Calculated properties

1. Na₂U₂ZrS₆ in C2/m, No. 12: r²SCAN local magnetic moment on U 2.39 μ_B, local magnetic moment on Zr 0.25 μ_B
2. CaCuMg₁₄O₁₆ in P4/mmm, No. 123: r²SCAN local magnetic moment on Cu 0.67 μ_B